Simulation summary

An O atom (bonded to 1 In and 2 Ga; 2.52 Å from the defect) at interstitial H (charge -1; as H on metal; nearest metals Ga at 1.7 Å, Ga at 1.9 Å, In at 3.3 Å, Ga at 3.4 Å and Ga at 3.4 Å) in amorphous In-Ga oxide (In:Ga = 1:2) was studied in LAK on r2SCAN geometries (remark: such values missed their lab check; a learned potential made the glass; usually not the lowest form at this charge), where its C_Q (e²qQ/h) of ¹⁷O equals 5.49 MHz.
NbN [Fm-3m] (in hydrostatic tension) was studied in r2SCAN meta-GGA (remark: in r2SCAN the structure is unstable, or nearly so, even before it's strained), where its stored elastic energy at 12% mean normal strain equals 953.9 meV per atom, its stored elastic energy at 14% mean normal strain equals 1222.0 meV per atom, its stored elastic energy at 16% mean normal strain equals 1503.6 meV per atom, its stored elastic energy at 18% mean normal strain equals 1794.7 meV per atom and its stored elastic energy at 20% mean normal strain equals 2091.6 meV per atom.
The band of the O-H stretch of hydrogen-bonded OH bonded to two Hf (the higher in wavenumber of 2 such; one mode per cell) at the reacting site after the step O-H* + MoF6 → O-MoF5* + HF on hydroxylated monoclinic HfO2(-111), with 2.3 terminal OH and 2.3 bridging OH per nm² (1.3 nm² cell) was studied in r2SCAN+rVV10 (remark: such values missed their lab check in r2SCAN+rVV10; other bonds also changed, which the equation doesn't show; the product may have lower forms), where its harmonic vibrational wavenumber ν̃ equals 3748 1/cm and its harmonic wavenumber with deuterium substituted for hydrogen equals 2729 1/cm.
Within rev-vdW-DF2//r2SCAN+rVV10, the etch step *RuF3 + *F → RuF4(g) (the Ru is an adatom, and takes F from the terrace) on (110) RuAl with 4.0 F nm⁻² on its terrace (1.00 nm² cell) (remark: not checked against measurements; a structure isn't fully relaxed; its electronic state is in doubt; r2SCAN+rVV10's magnetism here may be an artefact; the open-shell product is less sure) is found to have a negative of the adsorption energy of the gaseous product in its most stable adsorbed form found of 5.57 eV.
The reaction AlCl3 → AlCl2* + Cl* (dissociative adsorption) on bare Ge(100) with asymmetric dimers in a p(2×2) arrangement (1.28 nm² cell) was studied in rev-vdW-DF2//r2SCAN+rVV10 (remark: r2SCAN+rVV10 missed its lab check on barriers; the saddle may be that of another motion), where its Ea (relative to the adsorbed state) equals 0.52 eV, its transition-state energy relative to the separated reactants equals -1.00 eV, its reverse activation barrier Ea(rev) equals 0.05 eV and its overall energy barrier (largest rise from any state to a later one) equals 0.52 eV.
the ligand-exchange equilibrium [Cu(H2O)6]²⁺ + C10H8N2 ⇌ [Cu(C10H8N2)(H2O)4]²⁺ + 2 H2O in water (ligand, in any protonation state: 2,2′-bipyridine) was studied in ωB97M-V/C-PCM//B3LYP-D4 with no outer waters (remark: the same calculation in ωB97M-V/SMD missed its lab check), where its log10 K_assoc at T = 25 °C equals 18.1.
Within r2SCAN+rVV10, O at an interstitial site near the interface between the MoS2 monolayer and its amorphous SiO2 overlayer (0.2 Å into the monolayer MoS2 from interface 1, bonded to 1 S at charge 0, bonded to 1 S at charge -2) (remark: one site in one model; one charge is only metastable; includes a wider rearrangement of the stack; not converged with the cell's size; a charge may be bound only by the small cell; the same calculation in HSE06 missed its lab check) is found to have an ε(-1/-2) − E_VBM (monolayer MoS2) of 2.05 eV.
one Rh atom replacing an Ti atom in the topmost plane of the C54-TiSi2(131) surface terminated by both Si and Ti (axes a < b < c) was studied in rev-vdW-DF2 (remark: this method missed its lab check on pure metals), where its substitution energy of Rh for Ti relative to bulk Rh and bulk Ti equals -0.88 eV and its impurity segregation energy, E(this site) − E(same site type 4.6 Å deep) equals -1.29 eV.